Calculated properties

Within HSE06 on r²SCAN geometries, a Zn atom (bonded to 4 O; 3.43 Å from the defect) at an O vacancy (charge +2; the missing O was bonded to 1 In, 1 Ga and 1 Zn; nearest metals Ga at 1.8 Å, Zn at 1.8 Å, In at 2.2 Å, Zn at 2.8 Å and Zn at 3.3 Å) in amorphous InGaZnO4 of low density (5.53 g/cm³) (remark: such values missed their lab check; a learned potential made the glass) is found to have a ⁶⁷Zn quadrupolar coupling constant C_Q of 33.9 MHz. Within LAK on r²SCAN geometries, a Zn atom (bonded to 4 O; 3.89 Å from the defect) at an O vacancy holding two H (charge +2; as one H on metal and a hydroxyl; the missing O was bonded to 2 In and 2 Zn; nearest metals Zn at 1.8 Å, Zn at 2.3 Å, In at 2.5 Å, In at 2.6 Å and Zn at 2.8 Å) in amorphous In-Zn-O with In:Zn = 1:3 (remark: such values missed their lab check; a learned potential made the glass) is found to have a ⁶⁷Zn quadrupolar coupling constant C_Q of 16.7 MHz. A Zn atom (neighbours O at 1.93, 1.95 and 2.00 Å; H at 1.76 Å; nearest metal Zn at 3.08 Å; 1.76 Å from the defect) at an O vacancy holding one H (charge +1; as H on metal; the missing O was bonded to 1 In and 3 Zn; nearest metals Zn at 1.9 Å, Zn at 1.9 Å, Zn at 1.9 Å, In at 2.4 Å and Zn at 3.4 Å) in a-InGaZnO (In:Ga:Zn = 1:1:4) was studied in r2SCAN (remark: such values missed their lab check; a learned potential made the glass), where its ⁶⁷Zn quadrupolar coupling constant C_Q equals 19.4 MHz and its quadrupolar asymmetry equals 0.63. Within r2SCAN, a Zn atom (bonded to 3 O; to 4 O without the defect; 2.42 Å from the defect) at an O vacancy (charge 0; the missing O was bonded to 1 Ga and 2 Zn; nearest metals Ga at 1.6 Å, Zn at 1.7 Å, Zn at 2.4 Å, Zn at 2.8 Å and Zn at 2.8 Å) in amorphous Ga-Zn-O with Ga:Zn = 1:5 (remark: such values missed their lab check; a learned potential made the glass) is found to have a ⁶⁷Zn quadrupolar coupling constant C_Q of 45.8 MHz and a quadrupolar asymmetry of 0.85. A Zn atom (with a share of the trapped electrons; neighbours O at 1.95, 2.02 and 2.27 Å; nearest metal In at 2.60 Å; 3.53 Å from the defect) at interstitial H (charge -1; as a hydroxyl; nearest metals Zn at 2.4 Å, Zn at 2.5 Å, Zn at 2.6 Å, Ga at 2.6 Å and Zn at 3.0 Å) in a-InGaZnO (In:Ga:Zn = 1:3:6) was studied in r2SCAN (remark: such values missed their lab check; a learned potential made the glass; metals trap two of the electrons, and in HSE06 such forms are almost never as stable as charge +1; includes a lasting rearrangement of the glass; the sign means little, as η is near 1), where its ⁶⁷Zn quadrupolar coupling constant C_Q equals -24.4 MHz and its quadrupolar asymmetry equals 0.93.